DFT results

HISS gives a (100)-oriented surface of RuSiY in P4/nmm, no. 129 (14.6 Å slab) (remark: doubtful: it includes the strain energy of another functional's geometry) a surface formation energy of 1.96 J m⁻².
DFT-PBEsol gives a (110)-oriented surface of Pt8Zr in I4/mmm, no. 139 (11.9 Å slab) a density of states within about 0.2 eV of the Fermi energy of 1.001 states/eV per atom.
GAM predicts that the (10-10) surface of Ti3MoRh2 in P-3m1 (11.3 Å film) (remark: doubtful: it includes the strain energy of another functional's geometry) has a surface formation energy of 2.94 J m⁻².
DFT-r2SCAN gives V substituting for Zn (site 3 of 8) in ZnS in P3m1 (1 in 24) a calculated width of the largest electronic gap close to E_F of 0.930 eV and a calculated ε(lowest unoccupied) − ε(highest occupied) of 0.000 eV. Experiment gives undoped ZnS (phase not stated) a band gap of 3.68 eV (bulk, approximate value).
TM predicts that a film, in (10-11) orientation, of Li2Na2PbSb2 (approximately 8 Å thick, indexed in the ordered unit cell, with In on the outermost Li sites) has an E_vac − E_CBM of 3.63 eV.
DFT-r2SCAN predicts that a neutral Au antisite on the Ni site in Au2NiZn in P4/mmm, no. 123 (32 atoms per supercell) has an average displacement of first-nearest-neighbor atoms away from the defect site of 0.067 Å and a max. displacement of host atoms of 0.079 Å.
PET-OMAD-S (machine-learned potential) predicts that ordered Ga1.5Al0.5NP in R3m, no. 160 has a formation enthalpy of -0.34 eV atom⁻¹.
AM05 gives NiSiSr in P4/nmm, no. 129 a density of states within about 0.4 eV of the Fermi energy of 0.667 states/eV per atom.